Simulation summary

1. monoclinic hafnium(IV) oxide [P21/c], C_O-V_O associate, charge -1, spin 1/2, on the O site with 4 Hf at a mean 2.20 Å and the O site with 3 Hf at a mean 2.08 Å, about C1 symmetry, nucleus: Hf with 7 O at 2.05 to 2.26 Å, 3.37 Å from the atom with the most spin: r²SCAN on HSE06 geometries spin density integrated over the atom's Voronoi cell 0.006 electrons
2. oxygen-deficient Al-doped rutile TiO2 (2 Ti-site Al and 1 O vacancy in 8 f.u.), most stable configuration found, (110)-oriented film, 0% in-plane biaxial strain, Cm symmetry, axes of the ideal rutile cell, a ≤ b, monodomain, fixed strain, 0 K: r²SCAN+rVV10 with PBEsol's Born charges and ε∞ (remark: this method missed its lab check; r2SCAN+rVV10 missed a lab check of how strain shifts anatase's soft mode; undoped rutile TiO2 comes out much too soft) electric-field-induced polarisation at 1 MV/cm along the softer of the two film-normal directions 2.85 μC/cm², energy stored per unit volume at a through-thickness field of 1 MV/cm of the softer polarity 1.47 J/cm³
3. shorted metal-ferroelectric-metal structure of Pca2_1 Hf0.5Zr0.5O2(001) with O-terminated IrO2(100) as top and bottom electrodes, 8 cation planes thick, ordered alloy, rutile IrO2 strained to fit the film, abrupt single-domain model, polarization counted from cubic fluorite, polarized from bottom to top, with one O vacancy in the outermost layer at the top interface, one per 79 Å², neutral cell: RPBE on r²SCAN+rVV10 geometries (remark: not checked against measurements; the film became distorted at an interface) ΔE_vac (ref. O2, 0 K, uncorrected) 2.44 eV
4. BN adsorbed on the Si-terminated NiSi2(111) surface: optB88-vdW//rev-vdW-DF2 (remark: the same calculation in rev-vdW-DF2 missed its lab check) formation energy E_f with respect to gaseous BH3, NH3 and H2 -0.13 eV
5. splitting of surface-bound C6H6 into surface-bound cyclo[CCHCHCHCHCH] and one H adatom on the (111) face of nickel: optB88-vdW//rev-vdW-DF2 (remark: the same calculation in rev-vdW-DF2 missed its lab check) ETS − EIS, with the adsorbed reactant as initial state 1.35 eV, apparent activation energy relative to the gas-phase reactant -0.28 eV
6. diamond cubic Si [Fd-3m], Cl on Si's site, net spin 1 μB at charge +2 and 0 μB at charge +1: hybrid DFT (HSE06) (remark: the spin is unsure; may be a broken-symmetry spin state; such values missed their lab check) full width at half maximum of the emission band at 0 K for electron capture at charge +2 0.07 eV
7. 5-atom Cu cluster on the bare α-Al2O3(0001) surface, no reaction with the surface: DFT (PBEsol) (remark: the same calculation in r2SCAN+rVV10 missed its lab check; the flat form isn't level) energy of the heaped or upright form less the flat-lying form 0.30 eV
8. monoclinic indium gallium zinc oxide (InGaZnO4) [P2/m], point defect N_i, Ga and Zn ordered in rows, charge +3, C1 symmetry, local vibrational mode: the highest of 3 found about its light atoms, mainly a stretch of O-N: RPBE at r²SCAN's lattice (remark: its lab check passed, but had no case like this; further local modes may be missing) ν_harm 1281 cm-1